* B3 BeSe: GGA-PBEsol calculated band gap 2.46 eV [experiment: band gap 4.0 eV]
* rhombohedral VPbO₂ [R3̄m], +1% uniaxial deformation along [112̄0]: PBEsol+SOC magnetic moment per atom 0.44 μB per atom
* In2Ga2AlAs2P3 [Cm]: MACE-MPA-0+D3(BJ) (machine-learned potential) bulk modulus 78 GPa
* CaZnPtGe2 [I-4m2]: optB86b-vdW formation energy from the elements -0.57 eV per atom